Crystal	Case	Method	Mean Bader charge of Zr [e]	Mean Bader charge of O [e]
antipolar orthorhombic (Pbca) ZrO2 with uncompensated vacancies on 1.56% of the O sites	clamped to the polar phase's (111) plane at +2% biaxial strain, in its own lowest orientation, Zr32O63 cell	r2SCAN+rVV10	2.65	-1.35